DFT results

At the r²SCAN level, Bi₃Zn₂Ta₃O₁₄ (bismuth zinc tantalum oxide) [R3̄m] shows a bulk over shear modulus of 2.13, a longitudinal sound speed of 5.57 km/s, a transverse sound speed of 2.99 km/s, a mean sound speed of 3.34 km/s, a Debye temperature of 425 K and a minimum lattice thermal conductivity of 1.2 W/(m K).
According to r²SCAN, Er3Pd8Sb4 [Fm-3m] (remark: metallic, and in good metals electrons carry most of the heat) has a bulk over shear modulus of 3.93, a longitudinal sound speed of 4.00 km/s, a transverse sound speed of 1.74 km/s, a mean sound speed of 1.97 km/s, a Debye temperature of 220 K and a minimum lattice thermal conductivity of 0.59 W/(m K).